DFT results

| Formula | Symmetry | Theory | Remark | Result |
|---|---|---|---|---|
| Er3ScS6 | P21/m | HSE | 4f levels left out | theoretical least direct gap 1.77 eV |
| ZnCrO4 | Cmcm | r²SCAN | - | volume 11.9 Å³ per atom |
| ZnScGaO4 | R3m | r²SCAN | - | volume 11.3 Å³ per atom |
| chalcopyrite BeSnP2 | - | r²SCAN | - | lattice thermal conductivity along a at 300 K by the Boltzmann equation in r2SCAN 36.91 W/(m K); lattice thermal conductivity along b at 300 K by the Boltzmann equation in r2SCAN 36.91 W/(m K); lattice thermal conductivity along c at 300 K by the Boltzmann equation in r2SCAN 33.02 W/(m K); free path beyond which half of the heat is carried at 300 K by the Boltzmann equation in r2SCAN 429.2 nm; mean lattice thermal conductivity with one isotope of each element at 300 K by the Boltzmann equation in r2SCAN 42.15 W/(m K); share of the heat-carrying phonons' scattering that is by four-phonon collisions at 300 K by the Boltzmann equation in r2SCAN 7.0 % |